Computed values

| formula | space group | system | method | remark | result | experiment |
|---|---|---|---|---|---|---|
| ε-FeSi-type nickel monosilicide | - | - | PBE | doubtful: it includes the strain energy of another functional's geometry | formation energy -0.4 eV/atom | NiSi (Pnma): formation enthalpy -89.6 kJ/mol (298 K) |
| InSc₂N₃ (010) | Immm | 6.8 Å film | PBE | - | conduction band minimum below the vacuum level 2.7 eV | - |
| ZnS (zinc sulphide) | - | film, in (101̄0) orientation,, about 10 Å thick, with Te for the outermost S | PBEsol+U | - | conduction band minimum below the vacuum level 3.5 eV | - |
| Ag₃Mg₂Li | P3̄m1 | - | MACE-MPA-0 (machine-learned potential) | - | G_VRH 17.95 GPa; polycrystalline Young's modulus (Hill) 47.85 GPa; highest Γ-point phonon frequency of the simulation cell 290.6 cm-1; mixing enthalpy with respect to Pm3̄m MgAg and Pm3̄m LiAg -4.383 meV atom⁻¹; ν (Hill average) 0.333; aggregate compressional wave velocity V_P 3.497 km/s | - |
| Hf₃SSe₅ | Cm | - | r2SCAN+D3(BJ)-ATM | doubtful: it includes the strain energy of another functional's geometry | formation energy -1.6 eV/atom | - |
| Hf₂CSn MAX phase | P6₃/mmc | neutral hafnium monovacancy (V_Hf), 32-atom cell, from the pure elements | SevenNet-0 (machine-learned potential) | - | E_f 3.7 eV | - |
| Ge₇Si | R3 | neutral silicon monovacancy (V_Si), 32-atom cell | LDA | doubtful | average DOS within approximately ±0.4 eV of the Fermi level 0.221 states/eV per atom | - |
| TaMoSTe3 | P3m1 | - | rev-vdW-DF2 | - | a 3.510 Å; c lattice constant 13.62 Å | - |
| CuAu7 | Fm-3m | - | PBE | - | ν (Hill average) 0.413 | - |
| FePd (iron palladium) | P6₃/mmc | neutral palladium monovacancy (V_Pd), 36-atom cell | PBEsol | - | average outward movement of the atoms coordinating the defect site -0.049 Å; displacement d_max of the most displaced host atom 0.055 Å | - |
| A15 BiNb₃ | - | - | PBEsol | - | average DOS within approximately ±0.4 eV of the Fermi level 0.683 states/eV per atom; G_VRH 72.77 GPa; polycrystalline Young's modulus (Hill) 191.6 GPa; C11 306.9 GPa; C12 107.5 GPa; C44 58.83 GPa | - |
| In₂PAs (100) | Pmn2₁ | 6.4 Å film | PBEsol | - | ionization potential 5.0 eV | - |
| ZnMg₃Se₂S₂ | Cmmm | - | WC | doubtful: it includes the strain energy of another functional's geometry | mixing enthalpy with respect to Cmmm Mg₃ZnS₄ and Cmmm Mg₃ZnSe₄ 27.01 meV atom⁻¹ | - |
| Al₅W | P6₃22 | neutral aluminum monovacancy (V_Al) (site 1 of 3), 36-atom cell, Al-rich | PET-MAD-S 1.6 (machine-learned potential) | - | E_f 1.5 eV | - |
| VNb | - | film, in (100) orientation,, about 8 Å thick, with W for the outermost V | PBE | doubtful | average nearest-neighbor distance 2.604 Å; vertical height h between the lowest and highest atoms 6.356 Å; substituent–host nearest-neighbor distance in the film 2.542 Å | - |
| FeOCl-type titanium nitride iodide | - | two-dimensional crystal, 2 layers | PBE+D3(BJ) | - | average nearest-neighbor distance 2.272 Å; vertical height h between the lowest and highest atoms 14.67 Å; mean interlayer d-spacing 8.895 Å | - |
| ZnBaOSe | Pm | - | r2SCAN | - | directionally averaged hole effective mass (harmonic mean) 0.649 m_0 | - |
| AlB₂P₃ | P3m1 | neutral boron antisite on the phosphorus site (B_P) (next to 4 B), 24-atom cell, from the pure elements | PET-OMat-S+D3(BJ) (machine-learned potential) | - | E_f 2.7 eV | - |
| Co₃Mo₃Ge₂Si₂ | Pm | - | r2SCAN+rVV10 | - | formation energy -0.1 eV/atom | - |
| Ge₂Si₃ | Cm | neutral silicon monovacancy (V_Si) (next to 1 Ge and 3 Si), 30-atom cell, Si-rich | LDA | doubtful: it includes the strain energy of another functional's geometry | E_f 3.0 eV | - |
| AlMn₂Y₂Sb (010) | Amm2 | 3.9 Å film | PBEsol | - | average nearest-neighbor distance 2.691 Å; slab thickness d between the centres of the outermost atoms 3.236 Å; minimum interatomic distance 2.484 Å | - |
| SiGe | Ama2 | (010) surface, 11.1 Å film, hydrogen-capped | SCAN | doubtful: it includes the strain energy of another functional's geometry | E_surf with the bulk solid and H₂ molecules as reference states 0.550 J/m2 | - |
| NbTaAl₂N₄O₂ | P1 | - | PBEsol | - | a 5.409 Å; length of lattice vector b 5.798 Å; c lattice constant 5.806 Å | - |
| BN (boron nitride) | P6̄m2 | two-dimensional crystal, 2 layers | LDA | doubtful | ionization potential 6.1 eV | - |